DFT results

According to DFT (r2SCAN), an As atom occupying a P lattice site (AsP) in In2Ni8P (P4/mmm) (1 in 4) has a unit-cell parameter a of 3.679 angstrom, a cell length c of 10.09 angstrom, an average distance from the impurity site to the 8 nearest atoms of 2.303 angstrom and a relative variation of the volume per atom of 0.879 %.
At the HISS level, a Co atom occupying a Cu lattice site (CoCu) in InCuSiTe4 (I-4) (1 in 5) shows a net spin magnetic moment per cell of 4 μ_B and a maximum local spin moment of 2.555 μ_B.
At the DFT (r2SCAN) level, a (100)-oriented IrRuO4 surface (I4_1md) (9.5 Å film) shows a surface energy σ of 1.68 J/m².
At the MS-PBEl level, a (0001)-oriented Co2Se3 surface (R-3c) (10.3 Å film) (remark: doubtful: it includes the strain energy of another functional's geometry) shows a surface energy σ of 0.99 J/m².